| Compound | System | Theory | Remark | Result |
|---|---|---|---|---|
| amorphous InGaZnO4 (cooled at 270 K/ps) | O atom (bonded to 1 In, 1 Ga and 2 Zn at 1.86 to 2.44 Å), defect-free, quenched sample 7 | r2SCAN with semicore states | such values missed their lab check; a learned potential made the glass; the sign means little, as η is near 1 | quadrupole coupling C_Q of ¹⁷O 2.84 MHz |
| amorphous In-Ga oxide (In:Ga = 3:1) | O atom (bonded to 1 In and 2 Ga; 3.28 Å from the defect) at interstitial H (charge -1; as a hydroxyl; nearest metals In at 2.6 Å, In at 2.6 Å, In at 2.7 Å, Ga at 2.8 Å and Ga at 2.9 Å) | LAK on r2SCAN geometries | such values missed their lab check; a learned potential made the glass; it may ionize in a larger cell; metals trap two of the electrons, and in HSE06 such forms are almost never as stable as charge +1 | quadrupole coupling C_Q of ¹⁷O 5.24 MHz |
| amorphous InGaZnO_x (In/Ga/Zn molar ratio 5/1/6) | O atom (bonded to 2 In and 2 Zn; 3.21 Å from the defect) at interstitial H (charge +1; as a hydroxyl; nearest metals Zn at 2.6 Å, Ga at 2.7 Å, Zn at 2.8 Å, Zn at 2.8 Å and In at 2.9 Å) | HSE06 on r2SCAN geometries | such values missed their lab check; a learned potential made the glass | quadrupole coupling C_Q of ¹⁷O 3.27 MHz |
| amorphous InGaZnO_x (In/Ga/Zn molar ratio 1/3/6) | O atom (bonded to 1 Ga and 3 Zn; 3.88 Å from the defect) at interstitial H (charge -1; as a hydroxyl; nearest metals Zn at 2.3 Å, Zn at 2.4 Å, Ga at 2.4 Å, Zn at 2.7 Å and Zn at 2.9 Å) | LAK on r2SCAN geometries | such values missed their lab check; a learned potential made the glass; metals trap two of the electrons, and in HSE06 such forms are almost never as stable as charge +1; the sign means little, as η is near 1 | quadrupole coupling C_Q of ¹⁷O -2.51 MHz |
| amorphous Ga-Zn oxide (Ga:Zn = 1:2) | O atom (bonded to 2 Ga and 1 Zn at 1.83 to 1.97 Å), defect-free, quenched sample 2 | r2SCAN with semicore states | such values missed their lab check; a learned potential made the glass | quadrupole coupling C_Q of ¹⁷O 3.96 MHz |
| amorphous InGaZnO_x (In/Ga/Zn molar ratio 1/3/2) | O atom (bonded to 2 In and 1 Ga; 3.25 Å from the defect) at interstitial H (charge -1; as H on metal; nearest metals Zn at 1.7 Å, In at 1.8 Å, Ga at 2.8 Å, In at 3.2 Å and Zn at 3.2 Å) | r2SCAN meta-GGA | such values missed their lab check; a learned potential made the glass; the structure isn't a minimum in HSE06; usually not the lowest form at this charge | quadrupole coupling C_Q of ¹⁷O 5.80 MHz; field-gradient asymmetry η 0.23 |
| amorphous indium gallium oxide with an atomic In:Ga ratio of 1:1 | O atom (bonded to 2 In and 1 Ga; 2.95 Å from the defect) at an O vacancy holding one H (charge -1; as H on metal; the missing O was bonded to 1 In and 2 Ga; nearest metals Ga at 1.9 Å, Ga at 2.1 Å, In at 2.2 Å, In at 3.5 Å and Ga at 3.7 Å) | r2SCAN meta-GGA | such values missed their lab check; a learned potential made the glass; metals trap two of the electrons, and in HSE06 such forms are almost never as stable as charge +1; the sign means little, as η is near 1 | quadrupole coupling C_Q of ¹⁷O 5.24 MHz; field-gradient asymmetry η 0.90 |
| amorphous In-Ga-Zn oxide (In:Ga:Zn = 2:1:2) | O atom (of a hydroxyl; neighbours Zn at 2.11 Å (which has 4 O), In at 2.28 Å (5 O), In at 2.46 Å (5 O); H at 0.985 Å; 0.99 Å from the defect) at an O vacancy holding two H (charge +2; as one H on metal and a hydroxyl; the missing O was bonded to 1 In, 1 Ga and 2 Zn; nearest metals Zn at 1.8 Å, Zn at 2.0 Å, Ga at 2.2 Å, In at 2.9 Å and Zn at 3.3 Å) | LAK on r2SCAN geometries | such values missed their lab check; a learned potential made the glass | quadrupole coupling C_Q of ¹⁷O -4.94 MHz; field-gradient asymmetry η 0.42 |
| amorphous Ga2O3 (a-Ga2O3) | O atom (bonded to 3 Ga; 2.61 Å from the defect) at interstitial H (charge -1; as H on metal; nearest metals Ga at 1.6 Å, Ga at 2.0 Å, Ga at 2.7 Å, Ga at 2.8 Å and Ga at 3.2 Å) | HSE06 on r2SCAN geometries | such values missed their lab check; a learned potential made the glass; usually not the lowest form at this charge | quadrupole coupling C_Q of ¹⁷O 7.20 MHz |
| amorphous InGaZnO_x (In/Ga/Zn molar ratio 1/4/1) | O atom (bonded to 2 Ga and 1 Zn; 3.26 Å from the defect) at interstitial H (charge +1; as a hydroxyl; nearest metals In at 2.4 Å, Ga at 2.5 Å, Ga at 2.6 Å, Ga at 2.8 Å and Ga at 3.0 Å) | HSE06 on r2SCAN geometries | such values missed their lab check; a learned potential made the glass | quadrupole coupling C_Q of ¹⁷O 5.67 MHz |